Simulation summary

low-density amorphous structure of InGaZnO4 at 5.53 grams per cubic centimetre, O atom (neighbours Ga at 1.91 Å (which has 4 O), Zn at 1.98 Å (4 O), Zn at 2.06 Å (4 O), In at 2.27 Å (5 O); 2.33 Å from the defect) at an O vacancy (charge +2; the missing O was bonded to 1 Ga and 2 Zn; nearest metals Zn at 2.2 Å, Ga at 2.3 Å, Zn at 2.5 Å, Zn at 3.1 Å and Ga at 3.7 Å), 1 eV line broadening, absolute energy scale set by the measured peak of ZnO
functional: r²SCAN with half a core hole
remark: such values missed their lab check; a learned potential made the glass
O K-edge absorption threshold (taken at a cross-section of 0.25 Mb): 532.55 eV
E_centroid (O K-edge XAS, 528–548 eV): 538.57 eV
O K-edge XANES peak energy (peak 1 of 2): 534.9 eV
O K-edge photoabsorption peak location (no. 2 of 2): 543.4 eV